- Cs$_{2}$CuNbTe$_{4}$ (C2): r2SCAN meta-GGA bulk modulus 14 GPa
- alpha-mercury(II) sulfide: r²SCAN+rVV10 bulk modulus 25 GPa; vs measured: bulk modulus = 19.4 GPa (cinnabar, diamond-anvil powder XRD)
- TaNbVIr$_{3}$Ge$_{3}$ (Imm2): r2SCAN meta-GGA bulk modulus 207 GPa
- MnSe (P63/mmc): r2SCAN meta-GGA bulk modulus 71 GPa
- Sc$_{3}$AlB (Pm-3m): r2SCAN meta-GGA bulk modulus 83 GPa
- La$_{2}$NiIrB$_{2}$ (P2$_{1}$): DFT (PBEsol) bulk modulus 109 GPa
- PdSiS$_{3}$ (C2/m): r²SCAN+rVV10 bulk modulus 28 GPa
- Se$_{5}$S (C2): r²SCAN+D4 bulk modulus 18 GPa